According to PBEsol, CaLaIrAu (#38) has a density of 9.953 g/cm³, a mean distance to the nearest neighbour of 2.894 Å, a lattice constant a of 4.193 Å, a lattice constant b of 3.985 Å, a lattice constant c of 11.35 Å and a mean distance from the Au site to its 2 nearest neighbours of 2.821 Å. At the HSE06 level, Cs₃K₂AuSb₂ (#166) shows a density of 4.532 g/cm³, a mean distance to the nearest neighbour of 3.341 Å, a lattice constant a of 6.284 Å, a lattice constant c of 29.49 Å and a mean distance from the Sb site to its first shell of neighbours of 2.674 Å. At the PBEsol level, SrMgAl₄ (#216) shows a density of 2.895 g/cm³, a mean distance to the nearest neighbour of 2.975 Å, a lattice constant a of 7.960 Å and a mean distance from the Sr site to its 16 nearest neighbours of 3.337 Å. According to r2SCAN, Mg₂Ge₂Sb₃P (#5) has a density of 4.260 g/cm³, a mean distance to the nearest neighbour of 2.516 Å, a lattice constant a of 13.15 Å, a lattice constant b of 6.320 Å, a lattice constant c of 6.200 Å and a β of the conventional cell of 116.7 °. According to PBEsol, Rh₄Cu₆NiRu (#2) has a density of 10.72 g/cm³, a mean distance to the nearest neighbour of 2.544 Å, a lattice constant a of 4.499 Å, a lattice constant b of 5.245 Å, a lattice constant c of 6.802 Å and a mean distance from the Cu site to its 12 nearest neighbours of 2.583 Å. According to r2SCAN+rVV10, Co₃PdSe₄S₄ (#12) has a density of 5.952 g/cm³, a mean distance to the nearest neighbour of 2.288 Å, a lattice constant a of 9.696 Å, a lattice constant b of 6.966 Å, a lattice constant c of 7.602 Å and a β of the conventional cell of 127.8 °. At the PBEsol level, Zn2La3YO8 (Amm2) shows a density of 6.843 g/cm³, a mean distance to the nearest neighbour of 2.095 Å, a lattice constant a of 5.478 Å, a lattice constant b of 5.474 Å, a lattice constant c of 12.37 Å and a mean distance from the Zn site to its 6 nearest neighbours of 2.047 Å. At the r2SCAN level, IrCoNi₂Al₄ (#47) shows a density of 8.090 g/cm³ and a mean distance to the nearest neighbour of 2.486 Å. According to r2SCAN, VRu5ZrN7 (R3m) has a density of 8.616 g/cm³, a mean distance to the nearest neighbour of 2.038 Å, a lattice constant a of 3.147 Å and a mean distance from the Ru site to its 6 nearest neighbours of 2.194 Å. According to r2SCAN, PbSi3 (Pmmn) has a density of 4.975 g/cm³, a mean distance to the nearest neighbour of 2.413 Å, a lattice constant a of 4.069 Å, a lattice constant b of 8.174 Å, a lattice constant c of 5.849 Å and a mean distance from the Pb site to its 4 nearest neighbours of 2.652 Å. At the PBEsol level, Y4SnPTe2 (P2/m) shows a density of 5.874 g/cm³, a mean distance to the nearest neighbour of 2.922 Å, a lattice constant a of 7.322 Å, a lattice constant b of 4.199 Å, a lattice constant c of 7.401 Å and a β of the conventional cell of 109.1 °. According to r2SCAN, Co₃GaAl₂ (#139) (67% unlike-species pairs, I4/mmm ordering) has a density of 7.355 g/cm³, a mean distance to the nearest neighbour of 2.448 Å, a lattice constant a of 3.999 Å and a lattice constant c of 16.97 Å. At the HSE06 level, Sc₃O₄Br (#123) shows a density of 3.969 g/cm³, a mean distance to the nearest neighbour of 2.213 Å, a lattice constant a of 3.685 Å, a lattice constant c of 8.589 Å and a mean distance from the Sc site to its first shell of neighbours of 2.127 Å. According to r2SCAN, Cs₂IrF₆ (cesium hexafluoroiridate(IV)) (#225) has a density of 5.195 g/cm³, a mean distance to the nearest neighbour of 2.234 Å, a lattice constant a of 9.010 Å and a mean distance from the Ir site to its 6 nearest neighbours of 1.959 Å. According to r2SCAN, Mo₂RuCo₃ (#166) has a density of 10.06 g/cm³, a mean distance to the nearest neighbour of 2.500 Å, a lattice constant a of 4.701 Å, a lattice constant c of 12.15 Å and a mean distance from the Mo site to its 16 nearest neighbours of 2.840 Å. At the HSE06 level, Na₂MgHgF₆ (#146) (77% unlike-species pairs, R3 ordering) shows a density of 4.728 g/cm³, a mean distance to the nearest neighbour of 2.079 Å, a lattice constant a of 5.640 Å and a lattice constant c of 29.45 Å. At the r2SCAN level, ZrPt₇ (#139) shows a density of 19.07 g/cm³, a mean distance to the nearest neighbour of 2.791 Å, a lattice constant a of 3.980 Å, a lattice constant c of 16.02 Å and a mean distance from the Zr site to its 12 nearest neighbours of 2.811 Å. At the r2SCAN level, ZrScZn₄ (#186) shows a density of 6.683 g/cm³, a mean distance to the nearest neighbour of 2.702 Å, a lattice constant a of 5.224 Å, a lattice constant c of 8.361 Å and a mean distance from the Zr site to its 16 nearest neighbours of 3.072 Å. At the r2SCAN level, In₂Ag₂Sn₃ (#139) shows a density of 8.033 g/cm³, a mean distance to the nearest neighbour of 3.104 Å, a lattice constant a of 3.264 Å, a lattice constant c of 31.10 Å and a mean distance from the Ag site to its 12 nearest neighbours of 3.129 Å. At the PBEsol level, PtRh3Al (Imm2) shows a density of 12.74 g/cm³, a mean distance to the nearest neighbour of 2.648 Å, a lattice constant a of 2.738 Å, a lattice constant b of 3.717 Å, a lattice constant c of 13.59 Å and a mean distance from the Rh site to its 12 nearest neighbours of 2.689 Å. According to HSE06, SrPtF₆ (#225) (ε_biax = +1.5% in the (001) plane) has a density of 3.925 g/cm³, a mean distance to the nearest neighbour of 1.995 Å, a shortest distance from Sr to its first shell of neighbours of 2.394 Å, a longest distance from Sr to its first shell of neighbours of 2.462 Å and a strain normal to the (001) plane of -0.254 %. According to r2SCAN, Ba₂Al₂P₂O (#139) has a density of 3.996 g/cm³, a mean distance to the nearest neighbour of 2.489 Å, a lattice constant a of 3.987 Å, a lattice constant c of 21.26 Å and a mean distance from the Al site to its 2 nearest neighbours of 1.993 Å. According to PBEsol, TiNb₃Co₇Ag (#160) has a density of 9.196 g/cm³, a mean distance to the nearest neighbour of 2.436 Å, a lattice constant a of 4.728 Å, a lattice constant c of 23.70 Å and a mean distance from the Ag site to its 6 nearest neighbours of 2.489 Å. According to r2SCAN, Ca3LaTe4 (Cmmm) has a density of 4.856 g/cm³, a mean distance to the nearest neighbour of 3.186 Å, a lattice constant a of 9.089 Å, a lattice constant b of 12.83 Å, a lattice constant c of 4.513 Å and a mean distance from the Te site to its 6 nearest neighbours of 3.204 Å.